DFT results

ωB97M-V//PBE0-D3(BJ) predicts that the gas-phase reaction PMe2(iBu) → PMe2 + iBu has a bond dissociation enthalpy at 298 K of 304.1 kJ mol⁻¹, a Gibbs energy change on reaction at 298 K and 1 bar of 247 kJ mol⁻¹, a Gibbs energy change on reaction at 500 K and 1 bar of 206 kJ mol⁻¹ and a Gibbs energy change on reaction at 700 K and 1 bar of 165 kJ mol⁻¹.
PBE0-D3(BJ) predicts that the gas-phase reaction Hf(CF3)(OMe)3 → Hf(OMe)3 + CF3 (remark: not checked against measurements) has a bond dissociation enthalpy at 298 K of 313.6 kJ mol⁻¹ and a reaction entropy ΔS<sub>r</sub> (298 K, 1 bar) of 210 J/(mol K).
CCSD(T)//PBE0-D3(BJ) predicts that the gas-phase reaction Nb(OH)5 → Nb(OH)4 + OH (remark: not checked against measurements) has a bond dissociation enthalpy at 298 K of 411.4 kJ mol⁻¹.
ωB97M-V//PBE0-D3(BJ) gives the gas-phase reaction Zr(NMe2)3(OtBu) → Zr(NMe2)3 + OtBu (remark: not checked against measurements) a bond dissociation enthalpy at 298 K of 496.0 kJ mol⁻¹, a Gibbs energy change on reaction at 298 K and 1 bar of 444 kJ mol⁻¹, a Gibbs energy change on reaction at 500 K and 1 bar of 404 kJ mol⁻¹ and a Gibbs energy change on reaction at 700 K and 1 bar of 364 kJ mol⁻¹.
r2SCAN-D4//PBE0-D3(BJ) predicts that the gas-phase reaction ZrCl(NH2)3 → ZrCl(NH2)2 + NH2 (remark: not checked against measurements) has a bond dissociation enthalpy at 298 K of 398.4 kJ mol⁻¹.
r2SCAN-D4//PBE0-D3(BJ) gives the gas-phase reaction Zn(NMe2)(OH) → Zn(NMe2) + OH (remark: not checked against measurements) a bond dissociation enthalpy at 298 K of 402.3 kJ mol⁻¹.
r2SCAN-D4//PBE0-D3(BJ) gives the gas-phase reaction Rh(Me-amd)(CO)2 → Rh(Me-amd)(CO) + CO (Me-amd: N,N'-dimethylacetamidinato) (remark: not checked against measurements) a bond dissociation enthalpy at 298 K of 243.0 kJ mol⁻¹.
r2SCAN-D4//PBE0-D3(BJ) gives the gas-phase reaction Se(NEt2)2 → Se(NEt2) + NEt2 (remark: not checked against measurements) a bond dissociation enthalpy at 298 K of 144.5 kJ mol⁻¹.
CCSD(T)//PBE0-D3(BJ) gives the gas-phase reaction Ni(CO)3(PMe3) → Ni(CO)2(PMe3) + CO (remark: the program warned about an electronic state) a bond dissociation enthalpy at 298 K of 136.9 kJ mol⁻¹.
ωB97M-V//PBE0-D3(BJ) predicts that the gas-phase reaction BBr2 → BBr + Br (remark: not checked against measurements) has a bond dissociation enthalpy at 298 K of 254.4 kJ mol⁻¹, a Gibbs energy change on reaction at 298 K and 1 bar of 223 kJ mol⁻¹, a Gibbs energy change on reaction at 500 K and 1 bar of 201 kJ mol⁻¹ and a Gibbs energy change on reaction at 700 K and 1 bar of 179 kJ mol⁻¹.
ωB97M(2)//PBE0-D3(BJ) gives the gas-phase reaction Ag(allyl) → Ag + allyl (remark: not checked against measurements) a bond dissociation enthalpy at 298 K of 125.3 kJ mol⁻¹.
PBE0-D3(BJ) gives the gas-phase reaction AlMe3(PH3) → AlMe3 + PH3 (remark: this method missed its lab check) a bond dissociation enthalpy at 298 K of 47.6 kJ mol⁻¹ and a reaction entropy ΔS<sub>r</sub> (298 K, 1 bar) of 142 J/(mol K).
ωB97M(2)//PBE0-D3(BJ) gives the gas-phase reaction Zr(SiMe3)(OMe)3 → Zr(OMe)3 + SiMe3 (remark: not checked against measurements) a bond dissociation enthalpy at 298 K of 243.2 kJ mol⁻¹.
ωB97M(2)//PBE0-D3(BJ) gives the gas-phase reaction MoO2Cl2(NHMe2) → MoO2Cl2 + HNMe2 (remark: this method missed its lab check) a bond dissociation enthalpy at 298 K of 95.8 kJ mol⁻¹.
ωB97M(2)//PBE0-D3(BJ) gives the gas-phase reaction AlBr2 → AlBr + Br (remark: not checked against measurements) a bond dissociation enthalpy at 298 K of 220.9 kJ mol⁻¹.
ωB97M-V//PBE0-D3(BJ) gives the gas-phase reaction HfEt(OMe)3 → HfEt(OMe)2 + OMe (remark: not checked against measurements) a bond dissociation enthalpy at 298 K of 511.3 kJ mol⁻¹, a Gibbs energy change on reaction at 298 K and 1 bar of 457 kJ mol⁻¹, a Gibbs energy change on reaction at 500 K and 1 bar of 417 kJ mol⁻¹ and a Gibbs energy change on reaction at 700 K and 1 bar of 378 kJ mol⁻¹.
ωB97M(2)//PBE0-D3(BJ) gives the gas-phase reaction Cu(iPrCp)2 → Cu(iPrCp) + iPrCp (remark: not checked against measurements; the functionals disagree widely) a bond dissociation enthalpy at 298 K of 224.2 kJ mol⁻¹.
PBE0-D3(BJ) gives the gas-phase reaction Sn(SiCl3)Cl3 → SnCl3 + SiCl3 a bond dissociation enthalpy at 298 K of 242.2 kJ mol⁻¹ and a reaction entropy ΔS<sub>r</sub> (298 K, 1 bar) of 183 J/(mol K).
ωB97M(2)//PBE0-D3(BJ) gives the gas-phase reaction PCl2(SH) → PCl2 + SH (remark: not checked against measurements) a bond dissociation enthalpy at 298 K of 261.1 kJ mol⁻¹.
ωB97M(2)//PBE0-D3(BJ) predicts that the gas-phase reaction GaMe(NMe2)2 → GaMe(NMe2) + NMe2 (remark: not checked against measurements) has a bond dissociation enthalpy at 298 K of 319.7 kJ mol⁻¹.
CCSD(T)//PBE0-D3(BJ) gives the gas-phase reaction Zr(OH) → Zr + OH (remark: not checked against measurements; spin-orbit coupling is treated only roughly; a ground state's spin is unsure) a bond dissociation enthalpy at 298 K of 508.5 kJ mol⁻¹.
CCSD(T)//PBE0-D3(BJ) gives the gas-phase reaction Cu(nacnac)(SMe2) → Cu(nacnac) + Me2S (nacnac: N,N'-dimethyl-2,4-pentanediiminato) a bond dissociation enthalpy at 298 K of 89.5 kJ mol⁻¹.
r2SCAN-D4//PBE0-D3(BJ) predicts that the gas-phase reaction SiH3Ph → SiH3 + Ph (remark: not checked against measurements) has a bond dissociation enthalpy at 298 K of 373.2 kJ mol⁻¹.
PBE0-D3(BJ) gives the gas-phase reaction Y(NH2)3 → Y(NH2)2 + NH2 (remark: not checked against measurements) a bond dissociation enthalpy at 298 K of 391.8 kJ mol⁻¹ and a reaction entropy ΔS<sub>r</sub> (298 K, 1 bar) of 164 J/(mol K).
ωB97M(2)//PBE0-D3(BJ) gives the gas-phase reaction Mo(NtBu)2(Me-amd)2 → Mo(NtBu)2(Me-amd) + Me-amd (Me-amd: N,N'-dimethylacetamidinato) (remark: not checked against measurements) a bond dissociation enthalpy at 298 K of 306.8 kJ mol⁻¹.
ωB97M-V//PBE0-D3(BJ) predicts that the gas-phase reaction GaH2(hmds) → GaH2 + hmds (hmds: bis(trimethylsilyl)amido) (remark: not checked against measurements) has a bond dissociation enthalpy at 298 K of 401.5 kJ mol⁻¹, a Gibbs energy change on reaction at 298 K and 1 bar of 347 kJ mol⁻¹, a Gibbs energy change on reaction at 500 K and 1 bar of 310 kJ mol⁻¹ and a Gibbs energy change on reaction at 700 K and 1 bar of 275 kJ mol⁻¹.
PBE0-D3(BJ) predicts that the gas-phase reaction HfF2(OH)2 → HfF2(OH) + OH (remark: not checked against measurements) has a bond dissociation enthalpy at 298 K of 532.8 kJ mol⁻¹ and a reaction entropy ΔS<sub>r</sub> (298 K, 1 bar) of 144 J/(mol K).
r2SCAN-D4//PBE0-D3(BJ) gives the gas-phase reaction Ir(acac)(C4H6) → Ir(C4H6) + acac (C4H6: butadiene, acac: acetylacetonato) (remark: not checked against measurements) a bond dissociation enthalpy at 298 K of 494.7 kJ mol⁻¹.
CCSD(T)//PBE0-D3(BJ) gives the gas-phase reaction InH2(SMe) → InH2 + SMe (remark: not checked against measurements) a bond dissociation enthalpy at 298 K of 303.7 kJ mol⁻¹.
ωB97M-V//PBE0-D3(BJ) gives the gas-phase reaction AlCl2(OSiMe3) → AlCl2 + OSiMe3 (remark: not checked against measurements) a bond dissociation enthalpy at 298 K of 556.3 kJ mol⁻¹, a Gibbs energy change on reaction at 298 K and 1 bar of 504 kJ mol⁻¹, a Gibbs energy change on reaction at 500 K and 1 bar of 465 kJ mol⁻¹ and a Gibbs energy change on reaction at 700 K and 1 bar of 427 kJ mol⁻¹.
ωB97M(2)//PBE0-D3(BJ) predicts that the gas-phase reaction SiCl4(NCMe) → SiCl4 + MeCN (NCMe: acetonitrile) (remark: not checked against measurements; a ligand is only loosely held) has a bond dissociation enthalpy at 298 K of 6.1 kJ mol⁻¹.
CCSD(T)//PBE0-D3(BJ) gives the gas-phase reaction BiMe2(nPr) → BiMe2 + nPr (remark: not checked against measurements) a bond dissociation enthalpy at 298 K of 207.0 kJ mol⁻¹.